First-principles data

an As dangling bond (backed by one Al, one Ga and one In) with added OH near the interface of Al2O3 on As-terminated In0.5Ga0.5As(001), 1.1 Å into the In0.5Ga0.5As from interface 1, the upper As-terminated (001) face of In0.5Ga0.5As against Al2O3 by HISS (remark: one site in one model; the site was built around H, so may be tight; a lower structure may be missing; the passivant doesn't stay bonded at the defect; the defect moves or rebonds away from this site; not checked against measurements) => binding energy (positive if bound) relative to a free OH radical, charge 0 before and after 4.18 eV, E_b (positive = bound) vs. free OH radical, E_F = E_VBM of In0.5Ga0.5As 3.51 eV, E_b (>0 bound, free OH radical reference) at midgap E_F of In0.5Ga0.5As 3.93 eV, OH dissociation energy to the free OH radical, Fermi level at the conduction-band edge of In0.5Ga0.5As 4.11 eV
a Ge dangling bond (backed by two Ge and one Si) with added OH near the interface of SiO2 on relaxed Si0.25Ge0.75(001), 0.5 Å into the Si0.25Ge0.75 from interface 2 by r2SCAN meta-GGA (remark: one site in one model; the site was built around H, so may be tight; a lower structure may be missing; not checked against measurements) => binding energy (positive if bound) relative to a free OH radical, charge 0 before and after 3.77 eV, E_b (positive = bound) vs. free OH radical, E_F = E_VBM of Si0.25Ge0.75 3.77 eV, E_b (>0 bound, free OH radical reference) at midgap E_F of Si0.25Ge0.75 3.67 eV, OH dissociation energy to the free OH radical, Fermi level at the conduction-band edge of Si0.25Ge0.75 3.44 eV
a Ga dangling bond (backed by three N) with added OH near the interface of SiO2 on the polar faces of Al0.25Ga0.75N, 0.6 Å into the Al0.25Ga0.75N from interface 1, the metal face, (0001), of Al0.25Ga0.75N against SiO2 by r2SCAN meta-GGA (remark: one site in one model; the site was built around H, so may be tight; a lower structure may be missing; the passivant also bonds to other atoms; not checked against measurements) => binding energy (positive if bound) relative to a free OH radical, charge 0 before and after 4.75 eV, E_b (positive = bound) vs. free OH radical, E_F = E_VBM of Al0.25Ga0.75N 2.38 eV, E_b (>0 bound, free OH radical reference) at midgap E_F of Al0.25Ga0.75N 3.83 eV, OH dissociation energy to the free OH radical, Fermi level at the conduction-band edge of Al0.25Ga0.75N 4.75 eV